rev-vdW-DF2//r2SCAN+rVV10 predicts that MoO2Cl2 adsorbed on a full inhibitor layer of 1-octanethiol (bound by OctSH → C8H17S* + ½ H2; 5.6 per nm²), less one molecule per cell, on pristine (100) surface of TiN (supercell area of 1.78 nm²) (remark: not checked against measurements; the adsorbed precursor has a lower state, perhaps behind a barrier; the reference layer relaxed to a lower form) has a molecular adsorption energy (negative if bound) of -0.39 eV.
r2SCAN+rVV10 gives tetrakis(dimethylamido)hafnium adsorbed on a full inhibitor layer of (dimethylamino)trimethylsilane (bound by SiMe3(NMe2) → SiC5H14N* + ½ H2; 2.2 per nm²) on bare Ru(10-10) slab (supercell area of 0.92 nm²) (remark: not checked against measurements; crowded by its periodic images; its electronic state is in doubt; r2SCAN+rVV10's magnetism here may be an artefact; the inhibitors move aside, over an unknown barrier) a molecular adsorption energy (negative if bound) of -1.12 eV.
rev-vdW-DF2//r2SCAN+rVV10 predicts that bis(cyclopentadienyl)nickel adsorbed on a full inhibitor layer of aniline (bound by aniline → C6H6N* + ½ H2; 5.4 per nm²) on bare Cu(111) slab (supercell area of 1.48 nm²) (remark: not checked against measurements) has a molecular adsorption energy (negative if bound) of -0.37 eV.
ωB97M-V//r2SCAN+rVV10 gives tetrakis(dimethylamido)hafnium adsorbed on a full inhibitor layer of 1-hexyne (bound by BuCCH + OH* → C6H9* + H2O; 5.0 per nm²) on amorphous HfO2 with 6.7 OH per nm² (1.19 nm² cell) (remark: not checked against measurements; one patch of a glass that a learned potential made) a molecular adsorption energy (negative if bound) of -0.88 eV.
HSE06-D3(BJ)//r2SCAN+rVV10 gives bis(1-dimethylamino-2-propoxo)nickel adsorbed on a-SiO2 (4.1 OH/nm²) (supercell area of 1.45 nm²) (remark: not checked against measurements; one patch of a glass that a learned potential made; the slab has a lower form) a molecular adsorption energy (negative if bound) of -2.06 eV.
optB88-vdW//r2SCAN+rVV10 gives H2 adsorbed on amorphous MoO3 with 4.1 OH per nm² (a model of molybdenum's native oxide), carrying the product of O-H* + Ru(EtCp)(NC4H4) → O-Ru(EtCp)* + pyrrole (supercell area of 1.46 nm²) (remark: not checked against measurements; one patch of a glass that a learned potential made; the precursor's own reaction is doubtful) a molecular adsorption energy (negative if bound) of -0.13 eV.
r2SCAN+rVV10 gives (diisopropylamino)silane adsorbed on a full inhibitor layer of aniline (bound by aniline → C6H6N* + ½ H2; 2.7 per nm²), less one molecule per cell, on bare W(110) slab (supercell area of 1.48 nm²) (remark: not checked against measurements) a molecular adsorption energy (negative if bound) of -3.86 eV.